First-principles data

[SOGGA11] AlZnMo4C2 (P-6m2): calculated electronic band gap = 0.0 eV
[HSE06] Rb2I2BrCl3 (R3m): calculated electronic band gap = 3.0 eV
[DD-r²SCANH] SrLiAs (P4/nmm), on the lattice of LiSrP: calculated electronic band gap = 1.4 eV
[MS1] lithium hydride (LiH) (R3m): calculated electronic band gap = 3.9 eV